1. hydroxylated (0001) surface of hexagonal La2O3 with 10.0 OH groups per nm², Ti atom (in C4H12N2Ti; bonded to 2 N, and to 2 O of the surface) of the adsorbed product of the step O-H* + O-Ti(NMe2)3* → (O)2Ti(NMe2)2* + HNMe2 (earlier: Ti(NMe2)4 binds at O-H and loses NMe2 as HNMe2), coverage 0.83 per nm²: r²SCAN on r²SCAN+rVV10 geometries (remark: one of several forms of this termination; the surface is metastable, as it has a lower form; the product may have lower forms; a little less sure, as it converged slowly) atoms-in-molecules (AIM) charge on Ti with the core vacancy present and its charge counted 1.86 e, number of electrons gained by the adsorbate on core-hole formation from Bader analysis, which overestimates the charge transfer 0.63
2. reaction Al(N(CH3)2)* + H* → Al* + HN(CH3)2* on Al/Cu-terminated θ-CuAl2(101): r²SCAN+rVV10//rev-vdW-DF2 (remark: the same calculation in rev-vdW-DF2 missed its lab check; the saddle is only one stage's, and another may be higher; DFT didn't follow the whole path) reaction barrier referenced to the separately adsorbed reactants 1.51 eV
3. single interstitial Ru atom in a-GeSe, charge 0, mean over cells: r2SCAN (remark: a learned potential made the glass; a saddle is unconfirmed) Bader atomic charge of Ru at the TS of the hop -0.11 e, M_tot at the migration TS 0.0 Bohr magnetons, distance between Ru and the closest neighboring atom in the activated state of migration 2.29 angstrom, transition-state strain energy of the glass matrix for migration 2.77 eV
4. fcc Pt, P_Pt center: RPBE (remark: the same calculation in PBEsol missed its lab check) V_rel 1.0 Å3, slope of the defect formation energy versus biaxial strain in the (111) plane (tensile positive) -10 meV/%, strain derivative of the defect formation energy for uniaxial stress along [100] (tensile strain positive), minimum over defect orientations -27 meV/%, maximum ∂E_form/∂ε over orientations, uniaxial tension along [100] with lateral relaxation 10 meV/%
5. GaN(0001) with 75% OH and 25% H2O on the top-layer Ga sites, Si atom (in SiH3; bonded to 3 H, and to O of the surface) of the adsorbed product of the step O-H* + SiH3(NiPr2) → O-SiH3* + HNiPr2, coverage 0.95 per nm²: HSE06 ΔSCF on r²SCAN+rVV10 geometries (remark: not checked against measurements; the slab has an unscreened polarization field; the surface is metastable, as it has a lower form; the product may have lower forms) Si 2p3/2 core-level shift (CLS) referenced to Si coordinated by 3 H and N in gas-phase SiH3(NiPr2) -0.57 eV
6. inward diffusion of O at the ferromagnetic Ni(111) surface, the most weakly bound atom of an adsorbed layer of 4.2 O atoms/nm² (2 per cell), with the others left on the surface, from its most stable site up to 2.15 Å deep to that 2.15 to 4.3 Å deep: RPBE on rescaled rev-vdW-DF2 geometries (remark: not checked against measurements; not the effective barrier, as the route passes a lower minimum that would trap the atom) energy of the saddle point relative to the starting site, without zero-point energy 1.15 eV
7. single interstitial Co atom in a-MgSiO3, charge +1, mean over cells: r2SCAN (remark: a learned potential made the glass) Bader atomic charge of Co at the TS of the hop 0.74 e, M_tot at the migration TS 2 Bohr magnetons, distance between Co and the closest neighboring atom in the activated state of migration 1.91 angstrom, transition-state strain energy of the glass matrix for migration 0.68 eV
8. cubic Y2O3, H_i–V_Y, charge -2, C1 symmetry, local vibrational mode: the 3rd highest of 3 found about its light atoms, a bend or wag of H across its bond to O: r2SCAN mode kinetic energy fraction on the defect H 0.46, squared amplitude of the normalized mass-weighted eigenvector on a nearby O atom (larger value of 2 such atoms) 0.18, fraction of the mode's kinetic energy on one O atom 0.97 Å from the defect H atom 0.06, squared amplitude of the normalized mass-weighted eigenvector on a nearby O atom (smaller value of 2 such atoms) 0.02, displacement angle θ relative to ⟨100⟩ (defect H) 24 °
9. In-doped wurtzite GaN with In on 16.7% of cation sites, (0001) film at -2% biaxial strain, one quasi-random Ga40In8N48 cell, uniform polarization reversal through the layered hexagonal structure: r²SCAN+rVV10 volume per cation site at the transition state 24.48 Å3, axial ratio c/a at the transition state 1.772, calculated band gap (at the transition state) 1.89 eV
10. Hf(NH3)I3* → Hf(NH3)I2* + I* on Hf/N-terminated HfN(100): optB88-vdW//rev-vdW-DF2 (remark: the same calculation in rev-vdW-DF2 missed its lab check) activation energy (E_a) relative to the adsorbed reactant state 0.17 eV
11. amorphous In-Ga mixed oxide with a molar In-to-Ga ratio of 1:1, O atom (bonded to 2 In and 1 Ga; 3.34 Å from the defect) at an O vacancy with one H 3.7 Å away (charge -1; as H on metal; the missing O was bonded to 1 In and 2 Ga; the metals nearest to the vacant site are In at 1.5 Å, In at 2.0 Å, In at 2.4 Å, In at 3.3 Å and Ga at 3.3 Å): LAK on r²SCAN geometries (remark: such values missed their lab check; a learned potential made the glass; it may ionize in a larger cell; metals trap two of the electrons, and in HSE06 such forms are almost never as stable as charge +1) ¹⁷O quadrupolar coupling constant C_Q 4.74 MHz
12. amorphous In-Zn mixed oxide with a molar In-to-Zn ratio of 1:5, Zn atom (bonded to 3 O and 1 H; to 4 O without the defect; 1.67 Å from the defect) at an O vacancy with one H 2.3 Å away (charge -1; as H on metal; the missing O was bonded to 1 In and 4 Zn; the metals nearest to the vacant site are Zn at 1.5 Å, Zn at 1.7 Å, Zn at 2.0 Å, Zn at 2.4 Å and In at 2.4 Å): LAK on r²SCAN geometries (remark: such values missed their lab check; a learned potential made the glass; it may ionize in a larger cell; metals trap two of the electrons, and in HSE06 such forms are almost never as stable as charge +1) C_Q (e²qQ/h) of ⁶⁷Zn 20.2 MHz
13. LaCl3(10-10), reaction La* + 3 Cl* + 2 Hdmae(g) → La vacancy + LaCl(dmae)2(g) + 2 HCl(g) (dmae = 2-dimethylaminoethoxide) at a top La atom (originally bonded to 8 Cl), 1.96 nm² cell: r²SCAN+rVV10 (remark: this method missed its lab check on which materials etch) overall reaction energy per atom removed 4.81 eV
14. perovskite BaTiO3 with 2 Pb for Ba in 8 formula units, one quasi-random cell, stress-free, space group Cm, pseudocubic axes a ≤ b ≤ c: r²SCAN+rVV10 (remark: not checked against measurements) a-axis lattice constant 3.962 angstrom, b-axis length 3.962 angstrom, lattice parameter c 4.057 angstrom, volume per formula unit 63.69 Å3, average cation–anion–cation bond angle between linked octahedra 171.6 °, maximum deviation of the cell angles from 90° 0.2 °
15. Al(CH3)2* on RuAl(100) (Al-terminated) with 13.0 F per nm² pre-adsorbed, 1.07 nm² cell: r²SCAN+rVV10//rev-vdW-DF2 (remark: the same calculation in rev-vdW-DF2 missed its lab check on clean surfaces; the surface itself rearranges) formation energy relative to Al(s), CH4(g) and H2(g) -1.13 eV
16. polar orthorhombic (Pca21) ZrO2, (101) film at 0% biaxial strain, uniform polarization reversal with oxygen crossing the cation planes, through Pbcm: r2SCAN (remark: not checked against measurements) ferroelectric switching barrier 148.4 meV per formula unit, spontaneous polarisation along c, taken as half the switched charge 67.8 μC/cm²
17. amorphous Ga-Zn mixed oxide with a molar Ga-to-Zn ratio of 1:1, Ga atom (bonded to 4 O; 3.09 Å from the defect) at an O vacancy (charge 0; the missing O was bonded to 2 Ga and 1 Zn; nearest metals Zn at 1.4 Å, Ga at 1.7 Å, Ga at 3.0 Å, Ga at 3.1 Å and Ga at 3.4 Å): r2SCAN (remark: not checked against measurements; a learned potential made the glass; with the core hole its sign may differ) ΔE_B(Ga 1s, initial state) with respect to the pristine-film Ga average -0.29 eV, initial-state contribution to the Ga 1s binding energy shift, referenced to the same atom with no defect present -0.12 eV
18. monoclinic HfO2 (P21/c), V_O–Zr_Hf, charge +1, spin 1/2, on the O site with 3 Hf at a mean 2.08 Å, about C1 symmetry, nucleus: Zr with 6 O at 2.03 to 2.24 Å, part of the defect and with the most spin: HSE06 atomic f spin population ρ_f (PAW sphere) 0.001 electrons
19. dissociation of adsorbed H2O2 into adsorbed OOH and H on CO-precovered Rh(111) (9.9 CO per nm²), 1.01 nm² cell: RPBE//rev-vdW-DF2 (remark: not checked against measurements; an adsorbed state may be short-lived) reaction energy with each species adsorbed separately 0.50 eV
20. gaseous W(NH2)3, name: triamidotungsten: binary-encounter-Bethe (BEB) theory on G0W0 levels//ωB97X-D3(BJ) (remark: not checked against measurements) total electron ionization cross section at 50 eV 15.4 Å², total electron ionization cross section at 70 eV 15.9 Å², total electron ionization cross section at 100 eV 15.3 Å², total electron ionization cross section at 200 eV 12.1 Å², total electron ionization cross section at 500 eV 7.06 Å², total electron ionization cross section at 1000 eV 4.28 Å²
21. beta-Si3N4 (P63/m), B on Si's site next to a vacancy of N, on the N site with 3 Si neighbours at a mean 1.73 Å, net spin 0 μB at charge +2 and 1 μB at charge +1: HISS (remark: one charge is never the lowest (negative U); such values missed their lab check) energy released on relaxing charge state +2 from the equilibrium geometry of charge state +1 to its own 2.08 eV, Huang–Rhys factor in charge state +2, starting from the geometry of charge state +1 64, effective phonon energy ħΩ in charge state +2, along the +2/+1 configuration coordinate 30 meV, energy released on relaxing charge state +1 from the equilibrium geometry of charge state +2 to its own 2.25 eV, Huang–Rhys factor in charge state +1, starting from the geometry of charge state +2 55, effective phonon energy ħΩ in charge state +1, along the +2/+1 configuration coordinate 38 meV
22. HfSi2 (Cmcm), interstitial N next to a vacancy of Si, vacancy on the 4c Si site whose nearest neighbor is Si at 2.58 Å, in a hole beside the vacant site: RPBE + defect scattering theory (remark: not checked against measurements) Tr(Δρ_0)/(3c) (c → 0) 72.3 μΩ cm per at.%
23. h-BN monolayer (free-standing) with a four-atom hole from one N and its three neighbours, 6 rim atoms swapped for O, plus one Se atom: r²SCAN+rVV10 (remark: the atom probably desorbs more easily than it passes) ZPE correction to the penetration barrier, from the adsorbed state 0.01 eV
24. decomposition of SiH4* to SiH3* + H* over silicon-terminated NbSi2(10-12) with preadsorbed fluorine (16.3 atoms/nm²), 1.53 nm² cell: RPBE//rev-vdW-DF2 (remark: the layer has a lower arrangement that the search missed; the surface itself rearranges; the layer rearranges into a higher form than its reference, and a lower one may exist; may include a further rebuilding of the surface) E_a,app (from the gas-phase reactant) 2.29 eV
25. amorphous In-Ga-Zn-O (In:Ga:Zn = 2:1:3), In atom (bonded to 5 O; 2.18 Å from the defect) at an O vacancy (charge 0; the missing O was bonded to 2 In and 1 Zn; nearest metals Zn at 1.3 Å, In at 2.1 Å, In at 2.2 Å, Ga at 2.9 Å and Ga at 3.0 Å): LAK on r²SCAN geometries (remark: such values missed their lab check, which had only other elements; a learned potential made the glass) ¹¹⁵In nuclear quadrupole coupling constant (C_Q) -255 MHz
26. Si0.5Ge0.5(100)-2×1 with one H saturating the dangling bond of each dimer atom, etch step (*Si)2(*SiH)Ge(OH) + H2O(g) + H2O(g) → (*Si)2Ge(OH)2 + *SiH2 + H2O(g) (H2O breaking the Ge-Si dimer bond, with a second H2O as the proton's relay), at the Ge that starts bonded to O at 1.81, Si at 2.40, Si at 2.41 and Si at 2.46 Å, whose 2.46 Å bond breaks, 1.22 nm² cell: HSE06-D3(BJ)//r²SCAN+rVV10 (remark: its k-points omit Γ, so the gap may be too wide; one random arrangement of the alloy) calculated band gap of the thin slab before the reaction step, including surface states 2.05 eV, highest occupied orbital energy of the initial slab on the absolute vacuum scale -5.34 eV, E_LUMO − E_vac of the slab before reaction -3.29 eV, calculated thin-slab band gap including surface states after the reaction step and removal of any gaseous product 2.09 eV, highest occupied energy level of the slab relative to vacuum after the reaction step and removal of any gaseous product -5.14 eV, vacuum-referenced energy of the slab's lowest unoccupied state after reaction and desorption of any volatile product -3.05 eV
27. SiO2 on (001) silicon, Si atom (bonded to 1 H at 1.51 Å and 3 Si at 2.32 to 2.35 Å; bonded to the added H; 2.2 Å into the Si from the interface) at In on Si's site with added H (charge 0; 3.2 Å into the Si from the interface) in a stack: PBEsol ΔSCF on HSE06 geometries (remark: atoms' shifts narrowly missed their lab check; one small model of the interface; the frozen core made Si's shifts 12% too large in test molecules) Si 2p BE shift vs. the same atom without the defect 0.29 eV, initial-state contribution to the Si 2p core-level shift relative to the same atom without the defect 0.19 eV, ΔE_B^final(Si 2p), screening term only, vs. the same atom without the defect 0.10 eV
28. the reaction Zr(CH3CH(CH2)CH3)Cp2Cl* → Zr(CH3C(CH2)CH3)Cp2Cl* + H* on Al-terminated D023-ZrAl3(110): harmonic transition-state theory on r²SCAN+rVV10//rev-vdW-DF2 (remark: the same calculation in rev-vdW-DF2 missed its lab check on barriers) log10(k_f/s⁻¹) at 200 °C 2.2, log10(k_f/s⁻¹) at 300 °C 4.1, log10(k_f/s⁻¹) at 400 °C 5.5, log10 of the site-normalized backward rate constant in s⁻¹ at unit coverages, 300 °C 4.8
29. reaction Mo(cyclo[CCHCHCHCH])(Cp)* → Mo(Cp)* + cyclo[CCHCHCHCH]* on Si-terminated hexagonal MoSi2(10-11): rev-vdW-DF2 (remark: this method missed its lab check; the saddle has no imaginary mode on a rigid slab) activation energy (E_a) relative to the adsorbed reactant state 0.36 eV
30. ordered Hf0.5Zr0.5O2 (Pc), Al_Zr center, net spin 1 μB at charge 0 and 0 μB at charge -1: r2SCAN (remark: the same atoms are lower as another defect; such energies were too low in their lab check) vertical emission energy for radiative electron capture at charge state 0 2.79 eV
31. amorphous In-Ga-Zn-O (In:Ga:Zn = 3:2:1), O atom (bonded to 3 In and 1 Ga; 2.91 Å from the defect) at an O vacancy (charge 0; the missing O was bonded to 3 In and 1 Ga; nearest metals Ga at 1.6 Å, In at 2.0 Å, In at 2.6 Å, In at 2.6 Å and In at 3.6 Å): r2SCAN (remark: such values missed their lab check; a learned potential made the glass) ¹⁷O quadrupolar coupling constant C_Q 1.53 MHz, asymmetry parameter of the nuclear quadrupole interaction 0.52
32. Cd-doped Ge (Fd-3m, 3.12 at.% substitutional Cd, 1.4×10²¹ cm⁻³), periodic array of neutral dopants, at the undoped r2SCAN lattice, no spin-orbit coupling, conduction band edge taken at L: r2SCAN (remark: not checked against measurements) free-hole density normalized to the dopant density (p/N_dop) 2